Calculated properties

monoclinic magnesium yttrium silicide (Mg2YSi2) (space group P2/m), As_Si, 1/12 substitution by r²SCAN → mean density of states in a window of roughly ±0.4 eV centred on E_F 0.316 states/eV per atom
cubic TiNb3CN3 (space group Pm-3m), P_C, 1/4 substitution by r²SCAN → mean density of states in a window of roughly ±0.4 eV centred on E_F 0.405 states/eV per atom
Ti2Co (space group I4/mcm) by PBEsol → mean density of states in a window of roughly ±0.4 eV centred on E_F 1.343 states/eV per atom
tetragonal hafnium silicide (Hf3Si2) (space group P4/mbm) by AM05 → mean density of states in a window of roughly ±0.4 eV centred on E_F 0.666 states/eV per atom
cubic ZrMnZn4 intermetallic (space group F-43m), O_i⁰, 24 atoms/cell by HSE06 → mean density of states in a window of roughly ±0.4 eV centred on E_F 0.379 states/eV per atom, near-E_F spin polarization -20.51 %, net spin magnetization integrated over the cell 8.323 μB, largest atomic spin magnetic moment 4.091 μB
tetragonal La3Cu4Al4 intermetallic (space group I-42m) by r2SCAN+rVV10 → mean density of states in a window of roughly ±0.4 eV centred on E_F 0.532 states/eV per atom
rhombohedral Ti2CAs (space group R-3m), Mn_Ti, 1/14 substitution by HSE06 → mean density of states in a window of roughly ±0.4 eV centred on E_F 0.416 states/eV per atom
tetragonal palladium nickel germanide (PdNiGe) (space group P4/nmm), Au_Pd, 12.5% Au-doped by OFR2 → mean density of states in a window of roughly ±0.4 eV centred on E_F 0.310 states/eV per atom
hexagonal Mg4IrRhSn2 intermetallic (space group P-6m2), Ni_Rh, 1/4 substitution by PBEsol → mean density of states in a window of roughly ±0.4 eV centred on E_F 0.333 states/eV per atom
orthorhombic La2Sc intermetallic (space group Immm) by HSE06 → mean density of states in a window of roughly ±0.4 eV centred on E_F 1.148 states/eV per atom
trigonal palladium silicide (Pd2Si) (space group P31m), W_Si (site 2 of 2), 1/9 substitution by revTPSS → mean density of states in a window of roughly ±0.4 eV centred on E_F 0.247 states/eV per atom
L12 Pt3Ag (space group Pm-3m), Si substituting for Ag, 1 in 8 by r2SCAN+SOC → mean density of states in a window of roughly ±0.4 eV centred on E_F 0.821 states/eV per atom
tetragonal Sc3Cu2Al intermetallic (space group P4/mmm), Al_Sc⁰ (8-fold site), 24 atoms/cell by r²SCAN → mean density of states in a window of roughly ±0.4 eV centred on E_F 0.618 states/eV per atom
LaAu7Zn5 (space group C2), neutral Au vacancy (next to 9 Au, 1 La and 4 Zn), 26-atom cell by HSE06 → mean density of states in a window of roughly ±0.4 eV centred on E_F 0.334 states/eV per atom
monoclinic Cu3AsS3Se (space group Cm), Cd_Cu (site 1 of 2), 1/12 substitution by r2SCAN+D3(BJ)-ATM → mean density of states in a window of roughly ±0.4 eV centred on E_F 0.237 states/eV per atom
orthorhombic YZrZn intermetallic (space group Cmcm) by vdW-DF-cx → mean density of states in a window of roughly ±0.4 eV centred on E_F 0.856 states/eV per atom
trigonal sodium barium tantalum oxide (NaBa2Ta3O9) (space group P-3m1) by HSEsol → mean density of states in a window of roughly ±0.4 eV centred on E_F 0.170 states/eV per atom
Sc3VRu4 (space group P4/mmm), Nb substituting for Sc (14-fold site), 1 in 12 by PBEsol → mean density of states in a window of roughly ±0.4 eV centred on E_F 0.554 states/eV per atom
tetragonal Cr3MnGa2 intermetallic (space group P4mm) by AM05 → mean density of states in a window of roughly ±0.4 eV centred on E_F 0.797 states/eV per atom
trigonal AuCu7Sn8 intermetallic (space group P-3m1), V_Cu⁰ (site 2 of 4), 48 atoms/cell by HSE12s → mean density of states in a window of roughly ±0.4 eV centred on E_F 0.290 states/eV per atom
AgCu2I4 (space group I-4), neutral Cu vacancy (site 2 of 2), 35-atom cell by GFN1-xTB (tight binding) → mean density of states in a window of roughly ±0.4 eV centred on E_F 1.466 states/eV per atom
cubic CrIr7 intermetallic (space group Fm-3m), Pt_Ir (next to 12 Ir), 1/28 substitution by HSE06 → mean density of states in a window of roughly ±0.4 eV centred on E_F 0.617 states/eV per atom, near-E_F spin polarization 15.45 %, largest atomic spin magnetic moment 3.094 μB
hexagonal ZrIrSn intermetallic (space group P-62c), Al_Sn, 1/12 substitution by r2SCAN-L → mean density of states in a window of roughly ±0.4 eV centred on E_F 0.376 states/eV per atom
V2PdCu (space group P4/mmm), neutral Pd-on-V antisite, 32-atom cell by PBEsol → mean density of states in a window of roughly ±0.4 eV centred on E_F 0.994 states/eV per atom
MgLu3Rh3Cu2 (space group Amm2) by PBEsol → mean density of states in a window of roughly ±0.4 eV centred on E_F 0.441 states/eV per atom
Sr2Au3Zn4Sn (space group P-4m2), neutral Zn vacancy (site 2 of 3), 30-atom cell by HISS → mean density of states in a window of roughly ±0.4 eV centred on E_F 0.345 states/eV per atom
hexagonal MgTi5 intermetallic (space group P-6m2), Ti_Mg⁰, 24 atoms/cell by PBEsol → mean density of states in a window of roughly ±0.4 eV centred on E_F 1.199 states/eV per atom
orthorhombic niobium molybdenum rhenium sulfide (NbMo2ReS8) (space group Pmm2), I_S (next to 1 Mo and 2 Nb), 1/16 substitution by HSE12s+SOC → mean density of states in a window of roughly ±0.4 eV centred on E_F 0.216 states/eV per atom
rhombohedral BaCa2Mg2In2 intermetallic (space group R-3m) by r2SCAN+SOC → mean density of states in a window of roughly ±0.4 eV centred on E_F 0.509 states/eV per atom
monoclinic tantalum tungsten carbide (Ta6WC7) (space group C2/m) by HSE06 → mean density of states in a window of roughly ±0.4 eV centred on E_F 0.289 states/eV per atom
monoclinic La3Ag3Zn8 intermetallic (space group C2/m) by r2SCAN+SOC → mean density of states in a window of roughly ±0.4 eV centred on E_F 0.533 states/eV per atom
tetragonal FeCo2Pt intermetallic (space group P4/mmm), Zn_Fe, 12.5% Zn-doped by AM05 → mean density of states in a window of roughly ±0.4 eV centred on E_F 1.107 states/eV per atom, near-E_F spin polarization -43.58 %, net spin magnetization integrated over the cell 47.52 μB, largest atomic spin magnetic moment 2.718 μB